Calculated properties

BaPbNCl (Pmm2), at 6 GPa by DFT (r2SCAN) -> longest Pb bond length in the first coordination shell 2.285 Å, ΔV/V0 -12.05 %
orthorhombic CsPbBr3 by DFT (r2SCAN) -> longest Pb bond length in the first coordination shell 3.239 Å
Pb3STe2 (Immm), +3% biaxial strain in the (010) plane by hybrid DFT (HSE06) -> longest Pb bond length in the first coordination shell 3.374 Å, strain perpendicular to the (010) plane -0.501 %
Pb2Zn2S3Te (Amm2), at 3 GPa by hybrid DFT (HSE06) -> longest Pb bond length in the first coordination shell 3.198 Å, ΔV/V0 -6.013 %
Pb2BiTaO6 (C2/m), -2% biaxial strain in the (100) plane by DFT-PBEsol -> longest Pb bond length in the first coordination shell 2.583 Å, strain perpendicular to the (100) plane 1.601 %
SnGe5Pb2 (Pmm2) by DFT (r2SCAN) -> longest Pb bond length in the first coordination shell 2.864 Å
alpha-PbO2 (Pbcn), -0.8% uniaxial strain along [100] by DFT (r2SCAN) -> longest Pb bond length in the first coordination shell 2.237 Å, strain averaged over the two transverse directions 0.369 %
PbFe4As10O22 (P-1), -0.5% biaxial strain in the (001) plane by r2SCAN+rVV10 (remark: not the ground state) -> longest Pb bond length in the first coordination shell 2.912 Å
beta-PbO by r2SCAN+rVV10 -> longest Pb bond length in the first coordination shell 2.470 Å
Pb4Zn2Se3Te3 (C2/m), at 3 GPa by DFT (r2SCAN) -> longest Pb bond length in the first coordination shell 3.284 Å, ΔV/V0 -9.124 %
PbRuO3 (Pnma), at 2 GPa by DFT-PBEsol -> longest Pb bond length in the first coordination shell 2.491 Å, ΔV/V0 -1.053 %
Pb3SnSe4 (C2/m), at 3 GPa by hybrid DFT (HSE06) -> longest Pb bond length in the first coordination shell 3.040 Å, ΔV/V0 -5.107 %